Computed values

Crystal & Case & Theory & Remark & Result \\
\hline
zinc at the coincidence-lattice interface of copper (111) with the nitrogen-terminated (0001) face of WC-type TaN & substituting for Cu 2.9 Å from the interface plane, one solute atom per 0.66 nm², matched at 4:3 surface cells, rotated by 30°, TaN strained by -0.6% and -0.6% & r2SCAN & not checked against measurements; an idealized interface, with no sites tried inside the TaN & segregation energy from a substitutional site in bulk Cu (negative if bound) 0.00 eV \\
Ru at the Σ9 (221)[1-10] symmetric tilt grain boundary in fcc Cu & substituting for Cu 2.2 Å from the boundary plane, one solute atom per 0.77 nm² & r2SCAN & this method missed its lab check & segregation energy from a substitutional site in bulk Cu (negative if bound) 0.09 eV \\
Cr at the coincidence interface of Cu(111) with β-Si3N4(0001) & one solute atom per 0.50 nm², matched at 9:1 surface cells, rotated by 0°, Si3N4 strained by -0.3% and -0.3% & RPBE & not checked against measurements; an idealized interface, with no sites tried inside the Si3N4 & segregation energy from a substitutional site in bulk Cu (negative if bound) (most stable site) -0.61 eV \\
Bi-doped Cu(111)/bilayer graphene coincidence interface & 0.66 nm² per solute atom, 12:13 coincidence of surface unit cells, 16.1° in-plane rotation, strain in graphene of -1.5% and -1.5% & RPBE+D4 & not checked against measurements; an idealized interface, with no sites tried inside the graphene & segregation energy from a substitutional site in bulk Cu (negative if bound) (most stable site) -2.19 eV \\